Calculated properties

crystal  case  method  remark  result
(101)-oriented α-cristobalite SiO₂ with surface concentrations of 2.4 × 10¹⁴ OSi(CH3)3/cm² and 2.4 × 10¹⁴ OH/cm²  C atom (bonded to 3 H and Ga; one of 3 alike) of intact adsorbed GaMe3, adsorbed at a surface density of 0.61 × 10¹⁴ per cm²  PBEsol ΔSCF on r2SCAN+rVV10 geometries  its lab check passed, but had no case like this; one of several forms of this termination  C 1s BE (vs. E_vac of the adsorbate-free surface, one-point calibration to experiment) 288.14 eV
adsorbate-free Mo(110)  C atom (in C8H13Pt; bonded to 3 H and Pt, and to 2 Mo of the surface) of the adsorbed product of the step Pt(MeCp)Me3 → Pt(MeCp)Me2* + Me*, adsorbed at a surface density of 0.89 × 10¹⁴ per cm²  PBEsol ΔSCF on r2SCAN+rVV10 geometries  its lab check passed, but had no case like this; the product may have lower forms  carbon 1s electron binding energy below the Fermi level after calibration against a single experimental peak 284.01 eV